DFT results

Task: estimate the rev-vdW-DF2 result for an ordered monolayer of the thiol C11H24OS (R-SH → RS* + H*, R = 11-hydroxyundecyl, H* on a surface anion) on clean (111) facet of Cu2O (3.23 molecules per square nanometre, with 1 in the computational cell) (remark: this kind of calculation missed its lab check; such changes were mostly too negative; a non-stoichiometric surface may be more stable; includes a rearrangement of the surface).
Answer: change in work function on coating (the step in the vacuum level, with no band bending) -1.67 eV

Q: What does r²SCAN give for an O atom (bonded to 2 Ga and 1 Zn; 2.62 Å from the defect) at an O vacancy holding two H (charge +2; as one H on metal and a hydroxyl; the missing O was bonded to 1 In and 2 Ga; nearest metals Ga at 1.9 Å, Ga at 2.1 Å, In at 2.3 Å, Zn at 2.9 Å and Zn at 3.1 Å) in InGaZnO4 in the amorphous phase (remark: such values missed their lab check; a learned potential made the glass; includes a lasting rearrangement of the glass)?
A: The quadrupole coupling C_Q of ¹⁷O is 4.65 MHz and the field-gradient asymmetry η is 0.48.

Task: estimate the r²SCAN result for an O atom (bonded to 2 In and 2 Ga; to 1 In and 2 Ga without the defect; 2.63 Å from the defect) at interstitial H (charge -1; as H on metal; nearest metals Ga at 1.5 Å, Ga at 3.0 Å, In at 3.0 Å, Ga at 3.1 Å and Ga at 3.2 Å) in indium gallium oxide (amorphous, 3 In per 1 Ga) (remark: such values missed their lab check; a learned potential made the glass; usually not the lowest form at this charge).
Answer: quadrupole coupling C_Q of ¹⁷O -3.46 MHz and field-gradient asymmetry η 0.44

Task: estimate the ωB97M-V/SMD//B3LYP-D4 result for the first intermediate in the aqueous cleavage of the Ge-N bond of Ge(OH)3-NH2 (a cluster model of the oxidised surface of a nitride of Ge) by HF2⁻ (3 further explicit waters, etchant at 1 mol/L, associative path; at this point: adduct).
Answer: Ge-N Wiberg bond order (bond to the leaving group) 0.46, intrinsic atomic orbital charge on the central Ge 1.74 e, intrinsic atomic orbital charge on the leaving N -0.75 e and Ge-F Wiberg bond order (new bond) 0.47

Q: What does harmonic transition-state theory on rev-vdW-DF2 give for the reaction CH2CCHC(CH2)O* + O* → CH2C(O)CHCCH* + OH* on Mo(110) (remark: this method missed its lab check on barriers; a lower minimum lies just before the saddle)?
A: The log10 of the forward rate constant in s⁻¹ (200 °C, per site at unit coverages) is 1.6, the log10 of the forward rate constant in s⁻¹ (300 °C, per site at unit coverages) is 3.6 and the log10 of the forward rate constant in s⁻¹ (400 °C, per site at unit coverages) is 5.0.

Task: estimate the HSE result for Cu on Ge's site in diamond-cubic Ge (Fd-3m) (in its lowest form at each charge) (remark: the spin is unsure).
Answer: change in formation energy at a hydrostatic volume change of -1.5% (charge -1, Fermi level at the valence band top) -27 meV, change in formation energy at a hydrostatic volume change of +1.5% (charge -1, Fermi level at the valence band top) 23 meV, change in formation energy at -2% biaxial strain in the (001) plane in the most favourable orientation (charge -1, Fermi level at the valence band top) -310 meV, change in formation energy at +2% biaxial strain in the (001) plane in the most favourable orientation (charge -1, Fermi level at the valence band top) -380 meV, change in formation energy at -1% strain under uniaxial stress along [110] in the most favourable orientation (charge -1, Fermi level at the valence band top) -141 meV and change in formation energy at +1% strain under uniaxial stress along [110] in the most favourable orientation (charge -1, Fermi level at the valence band top) -93 meV

Q: What does r2SCAN+rVV10 give for one CO molecule in Si36O75H6 model of amorphous SiO2 with a 1:6 OH-to-Si ratio (lowest-energy interstitial site of one cell, centre 3 Å from the nearest pristine host atom, shortest nonbonded contact O···O 3.06 Å, static configuration) (remark: the glass is a bond-switching model)?
A: The harmonic wavenumber of the guest with the glass held still (highest mode) is 2170 cm-1, the harmonic wavenumber of the guest with the glass held still (2nd highest mode) is 150 cm-1, the harmonic wavenumber of the guest with the glass held still (3rd highest mode) is 110 cm-1, the harmonic wavenumber of the guest with the glass held still (4th highest mode) is 90 cm-1, the harmonic wavenumber of the guest with the glass held still (5th highest mode) is 70 cm-1 and the harmonic wavenumber of the guest with the glass held still (6th highest mode) is 60 cm-1.

Task: estimate the r2SCAN+rVV10 result for SrTiO3 crystallized in a perovskite lattice (Cc-symmetry film with +1% equibiaxial strain in the (110) plane) (remark: not checked against measurements; its symmetry isn't settled).
Answer: strain energy relative to the stress-free cell 11.5 meV per formula unit and mean in-plane stress (positive if tensile) 3.1 GPa

Task: estimate the r2SCAN on HSE06 geometries result for the oxygen–oxygen complex (O_i–O_i) in β-Si3N4 (charge -1, spin 1/2, about C1 symmetry, nucleus: N with 1 N at 1.36 Å and 2 Si at 1.73 to 1.75 Å, 1.36 Å from the atom with the most spin).
Answer: net spin on the atom (in its Voronoi cell) 0.082 electrons

Task: estimate the r2SCAN+rVV10 result for Ag adatom on freestanding perfect graphene, biaxially stretched by 6% (adsorption site, 72-atom periodic sheet).
Answer: work function (on the atom's side) 4.43 eV

Task: estimate the DD-PBE0 on r2SCAN geometries result for an excess Ga atom dissolved in fluorosilicate glass (SiOF) at 7% F (in charge state +1, E_F = (E_VBM + E_CBM)/2, averaged over the most favourable site per cell) (remark: not checked against measurements; the glass is a bond-switching model).
Answer: solution energy (against a free Ga atom) -2.36 eV

Q: What does HSE give for wurtzite ZnO with Na on 4.17% of the cation sites and compensating vacancies on 2.08% of the O sites (stress-free, one quasi-random Zn46Na2O47 cell) (remark: not checked against measurements)?
A: The longitudinal sound speed along c at open circuit is 6.22 km/s.

Q: What does r2SCAN+rVV10 give for an N atom (in C2H6N; bonded to 2 C, and to Hf of the surface) of reacted SiMe2(NMe2)2 (split into C4H12NSi (on Hf and O) and C2H6N (on Hf)) on pristine monoclinic HfO2(-111) (adsorbed at an areal density of 0.76/nm²) (remark: other products may be lower)?
A: The shortest bond length N-C is 1.45 Å, the longest bond length N-C is 1.46 Å, the bond length N-Hf (to the surface) is 2.10 Å and the height above the adsorbate-free surface's top heavy atom is 0.9 Å.

Q: What does ωB97M-V//ωB97X-D3(BJ) give for the gas-phase dissociative electron attachment e⁻ + Ti(NH2)(NMe2)2 → Ti(NH2)(NMe2)⁻ + NMe2 (remark: not checked against measurements)?
A: The thermochemical threshold energy at 0 K is 3.14 eV.

Task: estimate the r2SCAN+rVV10 result for a short-circuited capacitor of tetragonal P4mm BaTiO3(001) with Co-terminated CoAl(001) electrodes (16 cation planes thick, ending in TiO2 below and BaO above, CsCl-type CoAl strained to fit the film, abrupt single-domain model, polarized away from the top interface, planes counted from the interface that the polarization points away from) (remark: not checked against measurements).
Answer: mean cation Bader charge in cation plane 1 1.43 e, mean cation Bader charge in cation plane 2 2.28 e, mean cation Bader charge in cation plane 3 1.56 e, mean cation Bader charge in cation plane 4 2.30 e, mean cation Bader charge in cation plane 5 1.56 e and mean cation Bader charge in cation plane 6 2.30 e

Task: estimate the rev-vdW-DF2//r2SCAN+rVV10 result for the reaction Mo(CO)6 → Mo(CO)5* + CO at a full inhibitor layer of ethanol (bound by EtOH + OH* → C2H5O* + H2O; 5.4 per nm²), less one molecule per cell, on amorphous Al2O3 film surface with an areal OH density of 7.2/nm² (cell footprint 1.11 nm²) (remark: not checked against measurements; one patch of a glass that a learned potential made; the separated products may be too high; the slab has a lower form).
Answer: reaction energy (from the separated reactants to the separated products) 2.27 eV

Task: estimate the ωB97M-V//ωB97X-D3(BJ) result for the gas-phase dissociation Ir(iPr-amd) → Ir + iPr-amd (iPr-amd: N,N'-diisopropylacetamidinato) (remark: not checked against measurements; includes a large, rough spin-orbit shift).
Answer: bond dissociation energy at 0 K 3.09 eV

Task: estimate the r²SCAN result for an O vacancy holding one H (charge +1) in amorphous In-Zn oxide (In:Zn = 1:2) (remark: not checked against measurements; a learned potential made the glass; without the cell's charged background, about 0.2 eV higher per unit of positive charge; with the core hole its sign may differ; some sites include a lasting rearrangement of the glass).
Answer: initial-state O 1s binding-energy shift (averaged over the O within 4 Å of the defect, relative to the same atoms without it, mean over 6 sites) 0.10 eV, initial-state O 1s binding-energy shift (averaged over the O within 4 Å of the defect, relative to the same atoms without it, lowest of 6 sites) -0.08 eV and initial-state O 1s binding-energy shift (averaged over the O within 4 Å of the defect, relative to the same atoms without it, highest of 6 sites) 0.21 eV

Task: estimate the rev-vdW-DF2 result for one W atom on free-standing pristine monolayer 1H-TaS2 (where it lands) (remark: the same calculation in r2SCAN+rVV10 missed its lab check).
Answer: distance from the sheet's mid-plane 2.00 Å

Q: What does PBEsol ΔSCF on r2SCAN+rVV10 geometries give for a surface O atom (bonded to H and Si, and to Zr of the adsorbate; 0.2 Å above the adsorbate-free surface's top heavy atom) beside intact adsorbed ZrBr4 on α-cristobalite SiO2 (101) with silanol number α_OH = 4.9 nm⁻² (single silanols) (adsorbed at an areal density of 0.61/nm²) (remark: its lab check passed, but had no case like this)?
A: The core-level O 1s binding energy (from the vacuum level of the adsorbate-free surface, calibrated to one measured line) is 539.70 eV and the core-level O 1s binding-energy shift (relative to the substrate's own line) is 1.76 eV.

Task: estimate the transition-state theory on r2SCAN+rVV10 result for the reaction [C2H3O2]* + Ru(EtCp)(dmpd) → dmpd* + [C2H3O2]Ru(EtCp)* (Ru(EtCp)(dmpd) = (2,4-dimethylpentadienyl)(ethylcyclopentadienyl)ruthenium) at a full inhibitor layer of acetic acid (bound by AcOH → C2H3O2* + ½ H2; 7.6 per nm²), less one molecule per cell, on Ru (0001), bare (1.57 nm² surface unit cell, gas-phase pressure of 10 Pa) (remark: not checked against measurements; from a constrained structure, not a true saddle; with estimated vibrations).
Answer: log10 of the prefactor of the reaction from the adsorbed state in s⁻¹ (250 °C) 14.0 and log10 of the rate constant of the reaction from the adsorbed state in s⁻¹ (250 °C) -29.8

Q: What does r²SCAN give for ZnO:In (P6_3mc, N_In = 5.9×10²⁰ cm⁻³, substitutional on 1.39% of the Zn sublattice) (periodic dopants in charge state q = 0, undoped lattice parameters from r2SCAN, w/o SOC) (remark: not checked against measurements)?
A: The shift of the valence band edge on doping (aligned at the host's cores) is -0.014 eV, the spectral weight kept by the valence band edge is 98 %, the share of the valence band edge on In is 0.0 %, the shift of the conduction band edge on doping (aligned at the host's cores) is -0.084 eV, the spectral weight kept by the conduction band edge is 98 % and the share of the conduction band edge on In is 3.7 %.

Q: What does RPA@PBEsol//r2SCAN+rVV10 give for SiMe3(NMe2) adsorbed on Si(111), with one H on each top Si atom (coverage 0.87 per nm², intact) (remark: not checked against measurements)?
A: The adsorption energy (negative if bound) is -0.26 eV.

Q: What does ωB97M-V/SMD//B3LYP-D4 with 12 explicit outer waters give for the aqueous equilibrium [TaO(OH)3(H2O)2] ⇌ [TaO(OH)4(H2O)]⁻ + H⁺ (remark: this method missed its lab check; the method's mean absolute error on like measurements is 1.6 log units)?
A: The pKa at 25 °C is 7.2 and the standard Gibbs energy of reaction at 25 °C is 40.9 kJ/mol.